Computed values

Within HISS, tetragonal intermetallic Ag4Zn3 (100) (#139) (6.1 Å slab) (remark: doubtful: the cells may differ in a second way, such as a distortion that only some of them made, so their differences needn't come from the stated change) is found to have a density of states within about 0.2 eV of the Fermi level of 0.304 states/eV per atom.
A (110) film of Sc2HfGa (about 9 Å thick (on the ordered crystal's own axes)) was studied in DFT (LDA), where its density of states within about 0.2 eV of the Fermi level equals 1.286 states/eV per atom.
Within DFT-PBEsol, a (100) film of zirconium nitride Zr4N5 (≈11 Å thick, N → P substitution at the outermost N sites) is found to have a density of states within about 0.2 eV of the Fermi level of 0.164 states/eV per atom.
Within hybrid DFT (HSE06), trigonal intermetallic Zr2Ni3CuGa2 (11-20) (#156) (6.1 Å slab) is found to have a density of states within about 0.2 eV of the Fermi level of 0.613 states/eV per atom.
Within vdW-DF-cx, a sheet of monoclinic KOsOBr4 (#12) (2L) (remark: doubtful) is found to have a density of states within about 0.2 eV of the Fermi level of 1.000 states/eV per atom and a largest spin moment on one atom of 0.000 μB.
Within DFT (r2SCAN), rhombohedral Hf2Ti2C3N (11-20) (#166) (7.9 Å slab) is found to have a density of states within about 0.2 eV of the Fermi level of 0.277 states/eV per atom.
Within HISS, rutile molybdenum dioxide (110) (13.9 Å slab) is found to have a density of states within about 0.2 eV of the Fermi level of 0.320 states/eV per atom.
A (0001) film of Sc4Ir2Si (about 15 Å thick (on the ordered crystal's own axes), with Ti for the outermost Sc) was studied in DFT (r2SCAN), where its density of states within about 0.2 eV of the Fermi level equals 0.324 states/eV per atom, its spin polarisation near the Fermi level equals -42.73 % and its largest spin moment on one atom equals 0.763 μB.
Within DFT (r2SCAN), Hf5Pd3 (P4/mmm) is found to have a density of states within about 0.2 eV of the Fermi level of 0.733 states/eV per atom.
Within DFT (LDA), rhombohedral intermetallic Mg4PdZn2 (#166) is found to have a density of states within about 0.2 eV of the Fermi level of 0.322 states/eV per atom.
monoclinic intermetallic Mn3Co2 (#12) was studied in DFT (LDA), where its density of states within about 0.2 eV of the Fermi level equals 1.432 states/eV per atom.
Within DFT (r2SCAN), monoclinic Pd2AsSe (001) (#14) (8.5 Å slab) is found to have a density of states within about 0.2 eV of the Fermi level of 0.425 states/eV per atom.
monoclinic intermetallic Nb2WMo6 (110) (#12) (8.4 Å slab) was studied in DFT-PBEsol, where its density of states within about 0.2 eV of the Fermi level equals 0.904 states/eV per atom.
Within DFT (LDA), trigonal intermetallic Ta5Mo (10-10) (#164) (15.9 Å slab) is found to have a density of states within about 0.2 eV of the Fermi level of 1.165 states/eV per atom.
tetragonal intermetallic SrRuSn3 (100) (#107) (7.2 Å slab) was studied in hybrid DFT (HSE06), where its density of states within about 0.2 eV of the Fermi level equals 0.560 states/eV per atom.
tetragonal intermetallic Ba2RhPdGa (101) (#129) (8.5 Å slab) was studied in DFT (r2SCAN), where its density of states within about 0.2 eV of the Fermi level equals 0.545 states/eV per atom.